Crystal, System, Functional, Remark, Result
SiH₂I₂(ads) → SiHI₂(ads) + H(ads) on the Cu(111) surface, -, rev-vdW-DF2, "this method missed its lab check; an adsorbate has partly split; the barrier may be far too high, as the path may not begin at the reactant's lowest pose; it probably has a faster way to split; only an estimate, as no saddle converged; a reactant or product has no intact minimum", activation barrier from the adsorbed reactant 0.58 eV
the reaction PtCl(CO)* → PtCl* + CO* on Si-terminated PtSi(011) (axes b < a < c), -, rev-vdW-DF2, this method missed its lab check, activation barrier from the adsorbed reactant 1.34 eV
reaction AlClI₃(a) → AlI₃(a) + Cl(a) on Al-terminated γ-TiAl(110), -, r2SCAN+rVV10//rev-vdW-DF2, the same calculation in rev-vdW-DF2 missed its lab check; a bond is so stretched that an adsorbate may be little more than its pieces; the saddle has no imaginary mode on a rigid slab; the slab's lower magnetic state isn't used; a reactant or product has no intact minimum; further bonds break past the saddle, activation barrier from the adsorbed reactant 0.04 eV
Ti(NH)I₂* → Ti(HI)NI* on N/Ti-terminated TiN(100), -, r2SCAN+rVV10//rev-vdW-DF2, the same calculation in rev-vdW-DF2 missed its lab check, activation barrier from the adsorbed reactant 3.06 eV
reaction Al(CH3CH(CH2)CH3)2(CH2CHCH2)* → Al(CH3CH(CH2)CH3)2* + CH2CHCH2* on Al/Ni-terminated NiAl(110), -, optB88-vdW//rev-vdW-DF2, the same calculation in rev-vdW-DF2 missed its lab check, activation barrier from the adsorbed reactant 0.10 eV; energy of the transition state relative to the gas-phase reactant -1.45 eV
RuCl(CO)₃* → RuCl(CO)₂* + CO* on Ru/Si-terminated RuSi(110) with the CsCl structure, -, r2SCAN+rVV10//rev-vdW-DF2, the same calculation in rev-vdW-DF2 missed its lab check; the saddle has no imaginary mode on a rigid slab, activation barrier from the adsorbed reactant 0.28 eV
the reaction MoO2Br2* → MoO2Br* + Br* on Mo(110) precovered with 3.6 Br per nm², 1.12 nm² cell, RPBE//rev-vdW-DF2, "the layer rearranges into a higher form than its reference, and a lower one may exist; it may split as it lands; the saddle has no imaginary mode on a rigid slab", activation barrier from the adsorbed reactant 0.20 eV
ring cleavage of surface-bound cyclo[CCHCHCHCH] to give the open-chain species CHCHCHCHC* on Ru(0001), -, r2SCAN+rVV10//rev-vdW-DF2, the same calculation in rev-vdW-DF2 missed its lab check, activation barrier from the adsorbed reactant 0.60 eV
"loss of one I atom from adsorbed SiI₃CH₃ to the surface, forming SiI₂CH₃* and I*, on Si-terminated WSi₂(112) in the tetragonal phase", -, rev-vdW-DF2, this method missed its lab check, activation barrier from the adsorbed reactant 0.28 eV; energy of the transition state relative to the gas-phase reactant -0.50 eV
(CH₃)₂NNH₂(ads) → N(CH₃)₂(ads) + NH₂(ads) on Rh(111), -, optB88-vdW//rev-vdW-DF2, the same calculation in rev-vdW-DF2 missed its lab check, activation barrier from the adsorbed reactant 0.33 eV; energy of the transition state relative to the gas-phase reactant -1.40 eV
Al(CH₃)F* dissociation to AlF* + CH₃* on RuAl(100)-Al, -, r2SCAN+rVV10//rev-vdW-DF2, the same calculation in rev-vdW-DF2 missed its lab check, activation barrier from the adsorbed reactant 0.99 eV
the reaction CHNH* → CNH* + H* on Ir(111), -, r2SCAN+rVV10//rev-vdW-DF2, the same calculation in rev-vdW-DF2 missed its lab check, activation barrier from the adsorbed reactant 0.87 eV
the reaction SiClF2* → SiF2* + Cl* on Si-terminated Mo5Si3(110), -, rev-vdW-DF2, this method missed its lab check, activation barrier from the adsorbed reactant 0.31 eV
the reaction MoO(NH)(OH)* → Mo(NH)(OH)* + O* on Mo/N-terminated β-Mo2N(001), -, r2SCAN+rVV10//rev-vdW-DF2, the same calculation in rev-vdW-DF2 missed its lab check, activation barrier from the adsorbed reactant 0.87 eV
"cleavage of hydrogen from surface-bound CH₃NC(CH₂)N, with CH₂NC(CH₂)N and H both staying adsorbed, on NiSi₂(111) terminated by silicon", -, r2SCAN+rVV10//rev-vdW-DF2, the same calculation in rev-vdW-DF2 missed its lab check, activation barrier from the adsorbed reactant 1.30 eV
reaction SiClOC(CH3)(CHC(CH3)(O))* → acac* + SiCl* on Sc/Si-terminated ScSi(010) (axes c < a < b), acac: acetylacetonate, r2SCAN+rVV10//rev-vdW-DF2, "the same calculation in rev-vdW-DF2 missed its lab check; the program warned about an electronic state; the path may rise further; only an estimate, as no saddle converged; further bonds break past the saddle", activation barrier from the adsorbed reactant 0.00 eV
"cleavage of chlorine from surface-bound Ti(CH₃)Cl, with Ti(CH₃) and Cl both staying adsorbed, on Al₃Ti(110) terminated by aluminum", -, optB88-vdW//rev-vdW-DF2, the same calculation in rev-vdW-DF2 missed its lab check; the program warned about an electronic state, activation barrier from the adsorbed reactant 1.12 eV
transfer of one H atom from adsorbed Cp to the Si-terminated TaSi₂(101̄2) surface to leave adsorbed cyclo[CCHCHCHCH], -, RPBE//rev-vdW-DF2, -, activation barrier from the adsorbed reactant 0.86 eV
the reaction AlH2(acac)* → AlH(acac)* + H* on Ni(111), acac: acetylacetonate, r2SCAN+rVV10//rev-vdW-DF2, the same calculation in rev-vdW-DF2 missed its lab check; a bond is so stretched that an adsorbate may be little more than its pieces; a pose with a barely broken bond is lower, activation barrier from the adsorbed reactant 0.00 eV
Al(N(CH₃)₂)(Me-amd)_ad → Al(Me-amd)_ad + N(CH₃)₂_ad on a RhAl(110) slab with a mixed Al/Rh top layer, "Me-amd: N,N'-dimethylacetamidinate", RPBE//rev-vdW-DF2, -, activation barrier from the adsorbed reactant 0.88 eV
Al(CH₃)₃Br(ads) → Al(CH₃)₂Br(ads) + CH₃(ads) on W(110), -, r2SCAN+rVV10//rev-vdW-DF2, the same calculation in rev-vdW-DF2 missed its lab check; a bond is so stretched that an adsorbate may be little more than its pieces; a reactant or product has no intact minimum, activation barrier from the adsorbed reactant 0.02 eV
dissociation of adsorbed C₂H₆ into adsorbed C₂H₅ and H on the Co/Si-terminated CoSi(100) surface, -, RPBE//rev-vdW-DF2, "the reactant is unbound in this method, so this means little", activation barrier from the adsorbed reactant 0.85 eV
CH₃CH(CH₃)OH(ads) → CH₃CH(CH₂)OH(ads) + H(ads) on the Co(0001) surface, -, rev-vdW-DF2, this method missed its lab check, activation barrier from the adsorbed reactant 0.86 eV; energy of the transition state relative to the gas-phase reactant 0.15 eV
conversion of adsorbed cyclo[C(CH)CCHCHCH] into adsorbed CHCCHCHCHC on the Si-terminated (011) face of IrSi (axis order b < a < c), -, RPBE//rev-vdW-DF2, a much lower path may exist, activation barrier from the adsorbed reactant 2.00 eV
reaction CH2CH* → CH2C* + H* on Si-terminated ZrSi2(021) (axes c < a < b), -, r2SCAN+rVV10//rev-vdW-DF2, the same calculation in rev-vdW-DF2 missed its lab check, activation barrier from the adsorbed reactant 0.99 eV
CH₃_ads → CH₂_ads + H_ads on aluminum-terminated theta-phase CuAl₂(001), -, RPBE//rev-vdW-DF2, -, activation barrier from the adsorbed reactant 1.64 eV
the reaction MoOCl4* → MoCl4* + O* on Si-terminated hexagonal MoSi2(10-11), -, RPBE//rev-vdW-DF2, "it probably has a faster way to split; only an estimate, as no saddle converged; further bonds break past the saddle", activation barrier from the adsorbed reactant 0.56 eV; energy of the transition state relative to the gas-phase reactant -0.83 eV
the reaction Ta(NH3)Cl* → Ta(HCl)(NH2)* on N-terminated ε-TaN(10-11), -, rev-vdW-DF2, "this method missed its lab check; only an estimate, as no saddle converged", activation barrier from the adsorbed reactant 1.59 eV
surface reaction SiH₃F(ads) → SiH₂F(ads) + H(ads) on C49-TiSi₂(021) with Si termination (lattice parameters a < c < b), -, rev-vdW-DF2, this method missed its lab check, activation barrier from the adsorbed reactant 0.16 eV; energy of the transition state relative to the gas-phase reactant -0.21 eV
reaction HiPr-amd* → iPr-amd* + H* on Co/Si-terminated CoSi2(110), "HiPr-amd: N,N'-diisopropylacetamidine, iPr-amd: N,N'-diisopropylacetamidinate", optB88-vdW//rev-vdW-DF2, the same calculation in rev-vdW-DF2 missed its lab check, activation barrier from the adsorbed reactant 0.77 eV; energy of the transition state relative to the gas-phase reactant -1.07 eV
the reaction Mo(OH)* → MoO* + H* on Si-terminated Mo3Si(110), -, r2SCAN+rVV10//rev-vdW-DF2, "the same calculation in rev-vdW-DF2 missed its lab check; the barrier may be too low, as DFT didn't follow the whole path", activation barrier from the adsorbed reactant 1.50 eV
the reaction Al(CH3CH(CH2)CH3)2I* → Al(CH3CH(CH2)CH3)2* + I* on Al-terminated Al3Ta(110), -, rev-vdW-DF2, "this method missed its lab check; a lower path, on which other bonds change too, may exist", activation barrier from the adsorbed reactant 0.59 eV; energy of the transition state relative to the gas-phase reactant -1.11 eV